Simulation summary

We ran r²SCAN on Ca2Ag4Ga5 (space group Immm) and found that its Ca 3d PDOS at EF (states/eV/Ca atom) is 0.40, its Ag 4d PDOS at EF (states/eV/Ag atom) is 0.055, its Ga 4s PDOS at EF (states/eV/Ga atom) is 0.059 and its Ga 4p PDOS at EF (states/eV/Ga atom) is 0.39.
When FeHfB4 (space group Cmmm) is calculated with r²SCAN, the Hf 5d PDOS at EF (states/eV/Hf atom) is 0.23, the Fe 3d PDOS at EF (states/eV/Fe atom) is 0.77 and the B 2p PDOS at EF (states/eV/B atom) is 0.074.
When InAu2RhBa8 (space group P2/m) is calculated with r²SCAN, the Ba 5d PDOS at EF (states/eV/Ba atom) is 0.76, the Rh 4d PDOS at EF (states/eV/Rh atom) is 0.11, the Au 5d PDOS at EF (states/eV/Au atom) is 0.017, the In 5s PDOS at EF (states/eV/In atom) is 0.097 and the In 5p PDOS at EF (states/eV/In atom) is 1.17.
We ran r²SCAN on Y4TeS3 (space group P63/mmc) and found that its Y 4d PDOS at EF (states/eV/Y atom) is 0.57, its Te 5s PDOS at EF (states/eV/Te atom) is 0.006, its Te 5p PDOS at EF (states/eV/Te atom) is 0.045 and its S 3p PDOS at EF (states/eV/S atom) is 0.046.
We ran r²SCAN on Zr3PdCu2 (space group P4/mmm) and found that its Zr 4d PDOS at EF (states/eV/Zr atom) is 1.06, its Pd 4d PDOS at EF (states/eV/Pd atom) is 0.27 and its Cu 3d PDOS at EF (states/eV/Cu atom) is 0.16.
We ran r²SCAN on TaMoCo6 (space group P-6m2) and found that its Ta 5d PDOS at EF (states/eV/Ta atom) is 0.24, its Mo 4d PDOS at EF (states/eV/Mo atom) is 0.47 and its Co 3d PDOS at EF (states/eV/Co atom) is 0.55.
We ran r²SCAN on CuLa2As3O (space group Pnma) and found that its La 5d PDOS at EF (states/eV/La atom) is 0.052, its La 4f PDOS at EF (states/eV/La atom) is 0.025, its Cu 3d PDOS at EF (states/eV/Cu atom) is 0.085, its As 4s PDOS at EF (states/eV/As atom) is 0.014, its As 4p PDOS at EF (states/eV/As atom) is 0.14 and its O 2p PDOS at EF (states/eV/O atom) is 0.003.
We ran r2SCAN+rVV10 on Bi3Co2La7 (space group Cmmm) and found that its La 5d PDOS at EF (states/eV/La atom) is 0.74, its La 4f PDOS at EF (states/eV/La atom) is 0.089, its Co 3d PDOS at EF (states/eV/Co atom) is 0.27, its Bi 6s PDOS at EF (states/eV/Bi atom) is 0.010 and its Bi 6p PDOS at EF (states/eV/Bi atom) is 0.095.
When Zn3Pd2Ce (space group P6/mmm) is calculated with r²SCAN, the Ce 5d PDOS at EF (states/eV/Ce atom) is 1.37, the Ce 4f PDOS at EF (states/eV/Ce atom) is 0.82, the Pd 4d PDOS at EF (states/eV/Pd atom) is 0.22 and the Zn 3d PDOS at EF (states/eV/Zn atom) is 0.013.
When NiRh4Pt4 (space group I4/mmm) is calculated with r²SCAN, the Ni 3d PDOS at EF (states/eV/Ni atom) is 0.99, the Rh 4d PDOS at EF (states/eV/Rh atom) is 1.34 and the Pt 5d PDOS at EF (states/eV/Pt atom) is 0.80.
We ran r²SCAN on Hf2PdPt9 (space group P4/mmm) and found that its Hf 5d PDOS at EF (states/eV/Hf atom) is 0.29, its Pd 4d PDOS at EF (states/eV/Pd atom) is 1.12 and its Pt 5d PDOS at EF (states/eV/Pt atom) is 0.77.
When CrLiCs2S4 (space group Fddd) is calculated with r2SCAN+rVV10, the Cr 3d PDOS at EF (states/eV/Cr atom) is 1.75 and the S 3p PDOS at EF (states/eV/S atom) is 0.48.
When BaAlSn (space group P63/mmc) is calculated with r²SCAN, the Ba 5d PDOS at EF (states/eV/Ba atom) is 0.87, the Al 3p PDOS at EF (states/eV/Al atom) is 0.40, the Sn 5s PDOS at EF (states/eV/Sn atom) is 0.018 and the Sn 5p PDOS at EF (states/eV/Sn atom) is 0.24.
We ran r²SCAN on Au6Cu2Ge (space group C2/m) and found that its Cu 3d PDOS at EF (states/eV/Cu atom) is 0.11, its Au 5d PDOS at EF (states/eV/Au atom) is 0.099, its Ge 4s PDOS at EF (states/eV/Ge atom) is 0.092 and its Ge 4p PDOS at EF (states/eV/Ge atom) is 0.52.
We ran r²SCAN on In4Zn3Ba2Ge (space group P-4m2) and found that its Ba 5d PDOS at EF (states/eV/Ba atom) is 0.40, its Zn 3d PDOS at EF (states/eV/Zn atom) is 0.007, its In 5s PDOS at EF (states/eV/In atom) is 0.044, its In 5p PDOS at EF (states/eV/In atom) is 0.40, its Ge 4s PDOS at EF (states/eV/Ge atom) is 0.064 and its Ge 4p PDOS at EF (states/eV/Ge atom) is 0.21.
When Ru2CoCaB2 (space group Cmmm) is calculated with r²SCAN, the Ca 3d PDOS at EF (states/eV/Ca atom) is 0.14, the Co 3d PDOS at EF (states/eV/Co atom) is 0.86, the Ru 4d PDOS at EF (states/eV/Ru atom) is 0.73 and the B 2p PDOS at EF (states/eV/B atom) is 0.14.
When Mn11TiZr (space group Cm) is calculated with r²SCAN, the Zr 4d PDOS at EF (states/eV/Zr atom) is 0.66, the Ti 3d PDOS at EF (states/eV/Ti atom) is 0.90 and the Mn 3d PDOS at EF (states/eV/Mn atom) is 0.30.
When RhMg2Sc (space group Cmcm) is calculated with r²SCAN, the Sc 3d PDOS at EF (states/eV/Sc atom) is 0.89 and the Rh 4d PDOS at EF (states/eV/Rh atom) is 0.33.
When Au3Pd12Mn (space group P4/mmm) is calculated with r²SCAN, the Mn 3d PDOS at EF (states/eV/Mn atom) is 0.14, the Pd 4d PDOS at EF (states/eV/Pd atom) is 1.04 and the Au 5d PDOS at EF (states/eV/Au atom) is 0.16.
When Hf5Sn3Se (space group P63/mcm) is calculated with r²SCAN, the Hf 5d PDOS at EF (states/eV/Hf atom) is 0.50, the Sn 5s PDOS at EF (states/eV/Sn atom) is 0.004, the Sn 5p PDOS at EF (states/eV/Sn atom) is 0.055 and the Se 4p PDOS at EF (states/eV/Se atom) is 0.039.
We ran r²SCAN on ZnHg2Mg3Gd3 (space group P-62m) and found that its Gd 5d PDOS at EF (states/eV/Gd atom) is 0.95, its Gd 4f PDOS at EF (states/eV/Gd atom) is 0.037, its Hg 5d PDOS at EF (states/eV/Hg atom) is 0.022 and its Zn 3d PDOS at EF (states/eV/Zn atom) is 0.005.
We ran r²SCAN on Sn2Ga3NiY3 (space group P-62m) and found that its Y 4d PDOS at EF (states/eV/Y atom) is 0.66, its Ni 3d PDOS at EF (states/eV/Ni atom) is 0.98, its Ga 4s PDOS at EF (states/eV/Ga atom) is 0.096, its Ga 4p PDOS at EF (states/eV/Ga atom) is 0.22, its Sn 5s PDOS at EF (states/eV/Sn atom) is 0.026 and its Sn 5p PDOS at EF (states/eV/Sn atom) is 0.29.
We ran r²SCAN on RhSc2Si2 (space group C2/m) and found that its Sc 3d PDOS at EF (states/eV/Sc atom) is 0.73, its Rh 4d PDOS at EF (states/eV/Rh atom) is 0.44 and its Si 3p PDOS at EF (states/eV/Si atom) is 0.20.
We ran r²SCAN on SnCoZr (space group P-62m) and found that its Zr 4d PDOS at EF (states/eV/Zr atom) is 0.30, its Co 3d PDOS at EF (states/eV/Co atom) is 0.18, its Sn 5s PDOS at EF (states/eV/Sn atom) is 0.006 and its Sn 5p PDOS at EF (states/eV/Sn atom) is 0.11.
We ran r²SCAN on A-site-ordered perovskite V4Cu3NaO12 and found that its Cu 3d PDOS at EF (states/eV/Cu atom) is 0.27, its V 3d PDOS at EF (states/eV/V atom) is 0.76 and its O 2p PDOS at EF (states/eV/O atom) is 0.068.
We ran r²SCAN on RhMgGd2O6 (space group P2_1/c) and found that its Gd 5d PDOS at EF (states/eV/Gd atom) is 0.022, its Gd 4f PDOS at EF (states/eV/Gd atom) is 0.005, its Rh 4d PDOS at EF (states/eV/Rh atom) is 0.67 and its O 2p PDOS at EF (states/eV/O atom) is 0.081.
When Zn13Pd2 (space group C2/m) is calculated with r²SCAN, the Pd 4d PDOS at EF (states/eV/Pd atom) is 0.13 and the Zn 3d PDOS at EF (states/eV/Zn atom) is 0.005.
We ran r²SCAN on Al3La2Li (space group R-3m) and found that its La 5d PDOS at EF (states/eV/La atom) is 0.70, its La 4f PDOS at EF (states/eV/La atom) is 0.088 and its Al 3p PDOS at EF (states/eV/Al atom) is 0.34.
We ran r²SCAN on PtRhRu2 (space group P4mm) and found that its Ru 4d PDOS at EF (states/eV/Ru atom) is 1.07, its Rh 4d PDOS at EF (states/eV/Rh atom) is 1.17 and its Pt 5d PDOS at EF (states/eV/Pt atom) is 0.65.
We ran r²SCAN on Pt4NiLa2Sb3 (space group P-4m2) and found that its La 5d PDOS at EF (states/eV/La atom) is 0.60, its La 4f PDOS at EF (states/eV/La atom) is 0.091, its Ni 3d PDOS at EF (states/eV/Ni atom) is 0.80, its Pt 5d PDOS at EF (states/eV/Pt atom) is 0.30, its Sb 5s PDOS at EF (states/eV/Sb atom) is 0.027 and its Sb 5p PDOS at EF (states/eV/Sb atom) is 0.32.
We ran r²SCAN on Ru2CaSiP (space group I4mm) and found that its Ca 3d PDOS at EF (states/eV/Ca atom) is 0.42, its Ru 4d PDOS at EF (states/eV/Ru atom) is 0.69, its Si 3p PDOS at EF (states/eV/Si atom) is 0.22 and its P 3p PDOS at EF (states/eV/P atom) is 0.22.
We ran r²SCAN on Ga4PtNiY2 (space group Amm2) and found that its Y 4d PDOS at EF (states/eV/Y atom) is 0.58, its Ni 3d PDOS at EF (states/eV/Ni atom) is 0.34, its Pt 5d PDOS at EF (states/eV/Pt atom) is 0.17, its Ga 4s PDOS at EF (states/eV/Ga atom) is 0.023 and its Ga 4p PDOS at EF (states/eV/Ga atom) is 0.24.